The C$_\text{Si}$–Mg$_\text{Si}$ center in 4H-SiC (on the quasi-cubic site of Si and the quasi-cubic site of Si, net spin 1 μB at charge -1 and 0 μB at charge -2) was studied in HSE06 (remark: such energies were too low in their lab check), where its E$_{em}$^vert (e⁻ capture, initial q = -1) equals 1.17 eV, its E$_{abs}$ for electron photoemission to the conduction band from q = -2 (vertical) equals 2.02 eV, its vertical emission energy for radiative hole capture at charge state -2 equals 1.12 eV and its vertical valence-band-to-defect transition energy, initial charge -1 equals 1.97 eV.
Within r2SCAN, the Ga$_\text{In}$–V$_\text{In}$ center in bixbyite In$_{2}$O$_{3}$ (on the In site with 6 O neighbours at a mean 2.19 Å and the In site with 6 O neighbours at a mean 2.19 Å, net spin 2 μB at charge +1 and 1 μB at charge 0) (remark: the same atoms are lower as another defect; such energies were too low in their lab check) is found to have an E$_{em}$^vert (e⁻ capture, initial q = +1) of 0.95 eV.
Within DD-r²SCAN, Si on Hf's site next to W on Hf's site in monoclinic HfO2 in P21/c (net spin 0 μB at charge +2 and 1 μB at charge +1) (remark: such values missed their lab check) is found to have an E$_{em}$^vert (e⁻ capture, initial q = +2) of 2.11 eV and an E$_{abs}$ for electron photoemission to the conduction band from q = +1 (vertical) of 4.02 eV.
The V$_\text{Si}$–H$_\text{i}$ center in zinc-blende SiGe (an ordered alloy, net spin 0 μB at charge +1 and 1 μB at charge 0) was studied in DD-r²SCAN (remark: such values missed their lab check), where its E$_{em}$^vert (e⁻ capture, initial q = +1) equals 0.96 eV and its vertical valence-band-to-defect transition energy, initial charge +1 equals 0.13 eV.
The Ti$_\text{Ga}$–H$_\text{i}$ center in beta-Ga$_{2}$O$_{3}$ in C2/m, No. 12 (on the Ga site with 6 O neighbours at a mean 2.00 Å, net spin 0 μB at charge +2 and 1 μB at charge +1, in a metastable form at charge +1) was studied in DD-r²SCAN (remark: the pair isn't bound at some charges; the host also self-traps holes; such values missed their lab check), where its vertical emission energy for radiative hole capture at charge state +1 equals 2.53 eV and its vertical valence-band-to-defect transition energy, initial charge +2 equals 4.81 eV.
The point defect C$_\text{i}$ in C in Fd$\bar{3}$m, No. 227 (net spin 0 μB at charge 0 and 1 μB at charge -1) was studied in r2SCAN (remark: the spin is unsure; may be a broken-symmetry spin state; such energies were too low in their lab check), where its E$_{em}$^vert (e⁻ capture, initial q = 0) equals 0.61 eV, its E$_{abs}$ for electron photoemission to the conduction band from q = -1 (vertical) equals 0.72 eV, its vertical emission energy for radiative hole capture at charge state -1 equals 3.63 eV and its vertical valence-band-to-defect transition energy, initial charge 0 equals 3.75 eV.